DFT results

r2SCAN gives Sn2GeO6 (Pbcn) a density ρ of 6.85 g cm⁻³, a formation energy with respect to competing phases of 33 meV atom⁻¹ and a cohesive energy of 4.83 eV atom⁻¹.
r2SCAN predicts that HgSi2O4 (0001) (R-3m) has a γ_surf of 0.5 J m-2.
r2SCAN predicts that Sm2MgPdO6 (P21/c) has a density ρ of 7.42 g cm⁻³ and a formation energy with respect to competing phases of -32 meV atom⁻¹.
HSE06 gives Na2Si2O5 (Aem2) a calculated bandgap of 6.2 eV.
r2SCAN+U predicts that Sr2Ca4Mn5TiO18 (P-3) has a net magnetization of 0.0 μ_B/atom.
DD-RSH-CAM with spin-orbit coupling gives Cd2As2Te (P2221) a calculated bandgap difference (lowest direct − fundamental, DD-RSH-CAM) of 0.22 eV.
rev-vdW-DF2 predicts that TiTaS4 (Pmc21) has a net magnetization of 0.0 μ_B/atom.
r2SCAN predicts that IrPt6Ge (Fm-3m) has a volume per atom of 15 Å^3/atom.
r2SCAN predicts that NaLi6V8B18F2 (P3m1) has a formation enthalpy of -0.9 eV atom⁻¹.
r2SCAN+rVV10 gives AgAu3Bi2 (R-3m) a density ρ of 14.58 g cm⁻³, a formation energy with respect to competing phases of 51 meV atom⁻¹, a cohesive energy of 3.27 eV atom⁻¹ and a Fermi-level density of states of 0.23 per eV per atom.
r2SCAN gives Zn3Be8GaTe12 (P1) (remark: or more) an effective hole mass mh* along the direction of largest mass of 50 m0.
r2SCAN predicts that K2Sc12Ge3PS11 (C2) has a shear modulus of elasticity of 39 GPa and a Young modulus of 96 GPa.
HSE06 gives PbHf2GeO8 (I-42m) a calculated bandgap of 2.6 eV.
r2SCAN predicts that KPt2 (Fd-3m) has a volume per atom of 19 Å^3/atom.
r2SCAN gives ZnRhO3 (C2/m) a maximum local magnetic moment of 0.46 Bohr magnetons, a magnetic polarization J of 0.21 T and a spin polarization ratio at the Fermi energy (absolute value) of 93 %.
r2SCANh gives Zn3Be8InTe12 (P1) a bandgap calculated with spin–orbit coupling (SOC) of 1.03 eV, a density ρ of 5.30 g cm⁻³ and a formation energy with respect to competing phases of 69 meV atom⁻¹.
r2SCAN predicts that LuGa2 (Imma) has a net magnetization of 0.0 μ_B/atom.
spin-polarised G0W0 from r2SCAN (with r2SCAN+U's spin-orbit coupling added) predicts that inverse spinel NiAl2O4 (Imma) (start: r²SCAN) has a spin–orbit-corrected G₀W₀(r²SCAN) bandgap of 4.10 eV, a CBM exchange splitting Δex (G₀W₀/r²SCAN + SOC) of 0.00 eV and an E(lowest empty d) − E_CBM (G₀W₀/r²SCAN + SOC) of 0.00 eV.
HSE06 predicts that Ac2Mo3O12 (C2/c) has a calculated smallest direct band-gap energy Eg,dir of 5.23 eV.
r2SCAN+rVV10 predicts that Ag2BeSnTe4 (I-42m) has a volume per atom of 30 Å^3/atom.
r2SCAN predicts that ordered Sc2HfC2I0.5Br0.5 (Pmma) has an area-weighted mean surface energy from the Wulff construction of 0.53 J m-2, a Wulff area fraction of the main facet family of 73 %, an equilibrium morphology flatness of 4.91, a particle elongation (Gibbs–Wulff construction) of 1.09, a Wulff shape sphericity Ψ of 0.60 and an energy of formation of a 5 nm nanocrystal of -0.944 eV atom⁻¹.
r2SCAN+rVV10 predicts that Rb2CuZnAlTe4 (I222) has a density ρ of 4.95 g cm⁻³ and a cohesive energy of 3.14 eV atom⁻¹.
r2SCAN predicts that Li2TeO4 (P4122) has a formation enthalpy of -1.7 eV atom⁻¹.
HSE06 gives K12SiTe3F10 (R-3m) a volume per atom of 23 Å^3/atom.
r2SCAN gives HfGeO4 (I41/amd) a net magnetization of 0.0 μ_B/atom.
r2SCAN gives a neutral O vacancy in TiGe2O6 (Pmn21) (O-rich) a ΔEf of 4.8 eV.
r2SCAN+rVV10 gives Cs2SrSb4O12 (R-3) a density ρ of 5.37 g cm⁻³, a formation energy with respect to competing phases of 14 meV atom⁻¹ and a cohesive energy of 4.51 eV atom⁻¹.
the study of a defect (r2SCAN+rVV10, against HSE06's band edges) predicts that interstitial H in Cu3PS4 (I-42m) has a formation energy of the defect with the Fermi level at mid-gap, under growth conditions that favour it of 1.88 eV and a formation energy of H_i⁺ at the VBM of 1.02 eV.
r2SCAN predicts that Mg4Hf3N7 (R3) has a net magnetization of 0.0 μ_B/atom.
HSE06 gives Mg3Zn5Pt4O16 (P2) a formation enthalpy of -1.4 eV atom⁻¹.
HSE06 predicts that Mg2ZnO3 (Immm) has a calculated bandgap of 4.8 eV.
RPBE gives Pb6Zr15N10 (0001) (P-3m1) (remark: on (0001), next to Pb) a DFT-RPBE H2O dissociation barrier starting from the gas-phase molecule of 2.26 eV, a RPBE energy of the H2O dissociation transition state relative to the gas-phase molecule and clean surface of 2.26 eV and an E_ads(dissociated H2O, adjacent fragments, RPBE) of 2.03 eV.